First-principles data

We ran HSE06 + one-dimensional multiphonon theory on Li substituting for Ga in wurtzite gallium mononitride (P63mc, no. 186) (total magnetization (μB): 1 for q = -1, 0 for q = -2) (remark: the carrier changes its orbital on the way; from an extrapolated curve; other routes probably dominate; such values missed their lab check badly, and real capture can be far faster) and found that its hole trapping cross-section at 300 K, direct multiphonon mechanism, trap charge -2 before capture is 3e-17 cm², its hole trapping cross-section at 150 K, direct multiphonon mechanism, trap charge -2 before capture is 4e-17 cm², its hole trapping cross-section at 450 K, direct multiphonon mechanism, trap charge -2 before capture is 3.3e-17 cm², its hole capture coefficient Cp at 300 K by direct multiphonon capture, initial charge state -2 is 3.1e-10 cm³/s and its Ea of the hole-capture cross-section σp(T) around 300 K (initial charge state q = -2) is 0.00 eV.

When Ru substituting for Hf in monoclinic hafnium(IV) oxide (total magnetization (μB): 2 for q = 0, 1 for q = -1) is calculated with HISS + one-dimensional multiphonon theory with HSE06 coupling (remark: the host also self-traps holes; from an extrapolated curve; other routes probably dominate; such values missed their lab check badly, and real capture can be far faster), the hole trapping cross-section at 300 K, direct multiphonon mechanism, trap charge -1 before capture is 7.2e-24 cm².

When vanadium (V, which isn't a vacancy) on Si's site in beta-Si3N4 (P63/m) (net spin 0 μB at charge +1 and 1 μB at charge 0) is calculated with r2SCAN + one-dimensional multiphonon theory with HSE06 coupling (remark: depends on where the coupling is taken; such values missed their lab check badly, and real capture can be far faster), the hole trapping cross-section at 300 K, direct multiphonon mechanism, trap charge 0 before capture is 4.9e-19 cm².

When a Sc interstitial defect in diamond cubic elemental silicon (total magnetization (μB): 0 for q = +3, 1 for q = +2) is calculated with r2SCAN + one-dimensional multiphonon theory with HSE06 coupling (remark: one charge would lose its carrier to a band; from an extrapolated curve; other routes probably dominate; such values missed their lab check badly, and real capture can be far faster), the hole trapping cross-section at 300 K, direct multiphonon mechanism, trap charge +2 before capture is 9.6e-23 cm².

We ran DD-r2SCAN + one-dimensional multiphonon theory with HSE06 coupling on a H interstitial defect in 4H-carborundum (total magnetic moment 1 μB for q = 0 and 0 μB for q = -1, metastable configuration at q = -1) (remark: one charge is never the lowest (negative U); such values missed their lab check badly, and real capture can be far faster) and found that its electron capture cross section by direct multiphonon emission at 300 K for the defect in charge state 0 is 4.8e-20 cm².

We ran r2SCAN + one-dimensional multiphonon theory with HSE06 coupling on a Ga self-interstitial in monoclinic indium gallium zinc oxide (InGaZnO4) (P2/m, no. 10) (ordered cations, spin moment of 1 μB in the +2 charge state and 0 μB in the +1 charge state, with the +2 state in a metastable geometry) (remark: one charge is never the lowest (negative U); the same atoms are lower as another defect; from an extrapolated curve; near or past the s-wave limit, so it only shows fast capture; such values missed their lab check badly, and real capture can be far faster) and found that its electron capture cross section by direct multiphonon emission at 300 K for the defect in charge state +2 is 9.9e-13 cm².

We ran r2SCAN + one-dimensional multiphonon theory with HSE06 coupling on Hg on Si's site in alpha-quartz SiO2 (P3221) (net spin 1 μB at charge -1 and 0 μB at charge -2, in a metastable form at charge -1) (remark: from an extrapolated curve; other routes probably dominate; such values missed their lab check badly, and real capture can be far faster) and found that its hole trapping cross-section at 300 K, direct multiphonon mechanism, trap charge -2 before capture is 1.7e-22 cm².

We ran r2SCAN + one-dimensional multiphonon theory with HSE06 coupling on Ag substituting for Ti in rutile (titanium(IV) oxide) (total magnetization (μB): 0 for q = +1, 1 for q = 0) (remark: the same atoms are lower as another defect; depends on the cell's size; from an extrapolated curve; other routes probably dominate; such values missed their lab check badly, and real capture can be far faster) and found that its electron capture cross section by direct multiphonon emission at 300 K for the defect in charge state +1 is 1.4e-20 cm².